| Compound | Space group | Functional | Remark | Result |
|---|---|---|---|---|
| Cs₂MgI₄ | I4/mmm, #139 | LDA | - | computed lowest direct bandgap 2.682 eV |
| Sn₄PbSeTe₄ | Cm, #8 | GAM | doubtful: it relaxed to a cell whose proportions differ from the given one's by over 8% | heat of formation -0.27 eV/atom |